According to DFT (PBEsol), Ir_Ag in phi-AgIn2 (site fraction 1/8) has a density of states within about 0.4 eV of the Fermi energy of 0.388 states/eV per atom. According to HISS, O_N in Mo1 N1 [Pm-3m] (site fraction 1/12) has a density of states within about 0.4 eV of the Fermi energy of 0.235 states/eV per atom. According to DFT (r2SCAN), Fe4Si3Ge [Im-3m] (remark: doubtful) has a density of states within about 0.4 eV of the Fermi energy of 0.487 states/eV per atom. At the r2SCAN+D4 level, C_O (site 3 of 4) in Ba2 Cu3 La1 O7 [P4mm] (site fraction 1/28) shows a density of states within about 0.4 eV of the Fermi energy of 0.388 states/eV per atom.